spinel zinc rhodium oxide by r²SCAN → lattice contribution to the thermal conductivity along a at 300 K (Boltzmann transport, r2SCAN functional) 52.38 W/m·K, lattice thermal cond. κ_latt ∥ b (T = 300 K, r2SCAN, Boltzmann eq.) 52.38 W/m·K, r2SCAN BTE lattice thermal conductivity along c at 300 K 52.38 W/m·K, thermal-conductivity-weighted median phonon mean free path at 300 K from r2SCAN BTE calculations 177.1 nm, isotope-pure κph at T = 300 K, averaged over directions (BTE, r2SCAN) 54.62 W/m·K, r2SCAN four-phonon scattering fraction for heat-carrying modes at 300 K 6.62 %
Sr₃Be₂O₅ (space group P2₁/c) by r²SCAN (remark: without LO-TO splitting) → maximum zone-center phonon frequency (no LO-TO splitting) 1026 cm^-1
Co₅Ga₆ (space group Immm) by r2SCAN, from the Fermi surface → mean free-carrier plasma frequency ωpl 2.90 eV
LaMnInO₅ (space group Pbam) by r2SCAN+U → compression modulus 163 GPa